Calculated properties

| formula | space group | system | theory | remark | top zone-centre optical mode [cm-1] |
|---|---|---|---|---|---|
| Cd₂SiO₄ (cadmium orthosilicate) | No. 121 | - | DFT (PBEsol) | without LO-TO splitting | 882 |
| TiZrMo4 | F-43m | - | MACE-MPA-0 (machine-learned potential) | without LO-TO splitting | 230 |
| Ca₄Ag | No. 87 | - | DFT (PBEsol) | without LO-TO splitting | 170 |
| CSbO₃ | No. 166 | on the lattice of CBiO3 | rVV10 | without LO-TO splitting | 1391 |
| ZnBiI | Cmcm | - | HSE06+D3(BJ) | without LO-TO splitting | 202 |
| ZnSnBi₂ | No. 122 | +0.75% uniaxial strain along [001] | PET-OMat-S (machine-learned potential) | without LO-TO splitting | 160 |
| TiRh₂Al₃ | No. 123 | -0.75% biaxial strain in the (001) plane | HISS | without LO-TO splitting | 404 |
| ScGa₄N₅ | No. 87 | - | DFT (PBEsol) | without LO-TO splitting | 636 |